Computed values

* pyrochlore-type indium pyrosilicate: B1WC calculated largest gap near E_F 3.457 eV, calculated HOMO-LUMO gap 3.457 eV
* ZrTeS4, sheet: r2SCAN a 3.744 Å, lattice constant b 6.589 Å, height difference Δz between the highest and lowest atoms 2.943 Å
* (001) Cu8Pt surface (I4/mmm), 3.6 Å thick: HSE06 (remark: doubtful) electron work function 4.79 eV
* GaPdY2 (Fm-3m), neutral Pd-on-Y antisite defect, simulation box of 32 atoms: HSE06 average DOS within approximately ±0.4 eV of the Fermi level 0.505 states/eV per atom
* PtTi4Zr (Cmmm): PET-OMat-S (machine-learned potential) V/N 17.6 A^3/atom
* B2 RuV (Pm-3m), Sc-for-vanadium substitution, 1/16 substitution: r2SCAN a 2.999 Å, average distance from the impurity site to the 8 nearest atoms 2.668 Å, ΔV/V (per-atom volumes) 1.238 %
* Ag5F6 (C2/m): PBEsol average DOS within approximately ±0.4 eV of the Fermi level 0.476 states/eV per atom
* (010) Cr2V surface (Cmcm), 12.2 Å thick: PBEsol average DOS within approximately ±0.2 eV of the Fermi level 0.804 states/eV per atom
* Ca2PtPd (Fm-3m), Li substituting for Pd, 1 in 8: r2SCAN+SOC average DOS within approximately ±0.4 eV of the Fermi level 0.277 states/eV per atom
* Ca2O10Ru3 (C2/m): PBEsol average DOS within approximately ±0.4 eV of the Fermi level 0.592 states/eV per atom
* AsGa5InSb5 (P3m1), neutral vacancy on the Sb sublattice (site 5 of 5), simulation box of 36 atoms: r2SCAN (remark: doubtful: the moment doesn't fit the electron count, so bands are partly filled on this k-mesh) M_tot per cell 0.556 μB, highest spin moment of any atom 0.065 μB
* L12 TaIr3 (Pm-3m), Bi substituting for Ta, 1 in 8: HISS average DOS within approximately ±0.4 eV of the Fermi level 0.201 states/eV per atom
* Ag3Al3Cu (I4mm): SG4 average DOS within approximately ±0.2 eV of the Fermi level 0.276 states/eV per atom
* (001) MgNiSc surface (Cmcm), 9.4 Å thick: r2SCAN E_surf 1.39 J/m²
* IrPZr (Pnma), B-for-P substitution, 1/8 substitution: PBEsol average DOS within approximately ±0.4 eV of the Fermi level 0.346 states/eV per atom
* (101) Au2Lu2Sn surface (P4_2/mnm), 10.5 Å thick: HSE06 electron work function 3.78 eV
* Fe3Si (triiron silicide) (P6_3/mmc): PBEsol a 4.905 Å, cell parameter along the c axis 4.058 Å
* lambda-manganese(IV) oxide, neutral vacancy on the O sublattice, oxygen-rich, 24 atoms/cell: PBEsol (remark: not the ground state) defect formation energy 3.37 eV
* (110) AlMgNbRu surface (F-43m), 13.3 Å thick: HSE06 (remark: doubtful: it includes the strain energy of another functional's geometry) E_surf 2.10 J/m²
* Cs2LiO4P (Cmc2_1), neutral interstitial H, 32-atom supercell, referenced to the pure elements: PBEsol+D3(BJ) (remark: doubtful: it includes the strain energy of another functional's geometry) defect formation energy 2.95 eV
* Ga8S2Se5Te (Pm): r2SCAN+D3(BJ) calculated largest gap near E_F 1.432 eV, calculated HOMO-LUMO gap 1.432 eV
* β-dimagnesium silicate, Ni-for-Mg substitution (site 2 of 3), 1/16 substitution: PBEsol M_tot per cell 2 μB, highest spin moment of any atom 1.563 μB
* Ca4S5Sr (C2/m): r2SCAN calculated smallest direct gap 3.366 eV
* Sb3Sc2Y3 (P6_3/mcm): PBEsol+SOC (remark: doubtful: it includes the strain energy of another functional's geometry) ΔE_f -1.00 eV atom⁻¹